Simulation summary

Formula; Symmetry; System; Theory; Remark; E_bind (n-type limit, E_F = E_c, energy released on pairing) [eV]
monoclinic hafnium oxide; P2₁/c; complex formed by Mg at the Hf position and Ti at the Hf position; DFT-HSE06; Mg_Hf–Ti_Hf(-4) may not be converged; -0.69